{"compound": "a parallel bilayer of WSi2N4 sliding from AbBcBbA BcCaCcB to AbBcBbA CaAbAaC stacking", "system": "under a vertical pressure of 1 GPa, sites lettered from the bottom, anions in capitals", "method": "DFT (LDA)", "remark": "not checked against measurements", "shear domain-wall energy per unit length in the FK model [eV/nm]": 1.763, "FK-model line energy of a tensile stacking boundary [eV/nm]": 2.964, "width of a tensile domain wall in the Frenkel–Kontorova model [nm]": 11.21}
{"compound": "an antiparallel bilayer of GeI2 sliding from AbC AcB to AbC BaC stacking", "system": "sites lettered from the bottom, anions in capitals", "method": "r2SCAN+rVV10", "remark": "not checked against measurements", "shear domain-wall energy per unit length in the FK model [eV/nm]": 0.427, "FK-model line energy of a tensile stacking boundary [eV/nm]": 0.691, "width of a tensile domain wall in the Frenkel–Kontorova model [nm]": 5.16}
{"compound": "bilayer of α-In2Se3-type In2Te3, top layer fourfold side down and bottom layer fourfold side up, sliding from AcBbA BcCaB to AcBbA CaAbC stacking", "system": "sites labeled bottom to top, uppercase for anions and lowercase for cations", "method": "optB86b-vdW", "remark": "not checked against measurements; a layer's own planes slip at some shifts, so it may keep its form only by symmetry; sensitive to the choice of valence shells", "shear domain-wall energy per unit length in the FK model [eV/nm]": 0.622, "FK-model line energy of a tensile stacking boundary [eV/nm]": 1.148, "width of a tensile domain wall in the Frenkel–Kontorova model [nm]": 5.68}
{"compound": "0°-aligned GaS bilayer with one layer shifting laterally from AbbA BccB to AbbA CaaC registry", "system": "under 2 GPa of vertical compressive stress, atomic planes lettered upward, capitals mark anions", "method": "DFT (LDA)", "remark": "not checked against measurements", "shear domain-wall energy per unit length in the FK model [eV/nm]": 1.068, "FK-model line energy of a tensile stacking boundary [eV/nm]": 1.732, "width of a tensile domain wall in the Frenkel–Kontorova model [nm]": 4.69}
{"compound": "a bilayer of WSSe (Se-W-S from the bottom) on WSSe (S-W-Se from the bottom) sliding from AbA BcB to AbA CaC stacking", "system": "under a vertical pressure of 1 GPa, sites lettered from the bottom, anions in capitals", "method": "DFT (LDA)", "remark": "not checked against measurements", "shear domain-wall energy per unit length in the FK model [eV/nm]": 1.221, "FK-model line energy of a tensile stacking boundary [eV/nm]": 1.916, "width of a tensile domain wall in the Frenkel–Kontorova model [nm]": 5.41}
{"compound": "bilayer of H-WSeTe (Se-W-Te from the bottom) on H-WSeTe (Te-W-Se from the bottom) sliding from AbA BcB to AbA CaC stacking", "system": "sites labeled bottom to top, uppercase for anions and lowercase for cations", "method": "optB86b-vdW", "remark": "not checked against measurements; sensitive to the choice of valence shells", "shear domain-wall energy per unit length in the FK model [eV/nm]": 0.969, "FK-model line energy of a tensile stacking boundary [eV/nm]": 1.498, "width of a tensile domain wall in the Frenkel–Kontorova model [nm]": 5.94}